non-crystalline In–Ga–Zn oxide with [In]:[Ga]:[Zn] = 3:1:1, In atom (bonded to 6 O at 2.10 to 2.35 Å), defect-free, quenched sample 8; r²SCAN (remark: such values missed their lab check, which had only other elements; a learned potential made the glass); ¹¹⁵In quadrupolar coupling constant C_Q: -197 MHz; EFG tensor asymmetry: 0.69
otherwise uncovered (10-10) surface of GaN, reaction NH3(g) + Cl* → NH2* + HCl(g) (exchange with a surface group; the molecule's H atom bonds to the surface group's Cl atom, and the rest of the molecule stays on the surface) at a surface Ga atom, a neighbouring N bears H, 1.32 nm² cell; r2SCAN+rVV10; transition-state interatomic distance of the H–Cl bond made in the reaction: 1.33 angstrom; d(N–H) at the TS (bond cleaved): 2.15 angstrom; d(Ga–Cl) at the TS (bond cleaved): 3.05 angstrom; νi(TS), lower bound: 44 cm-1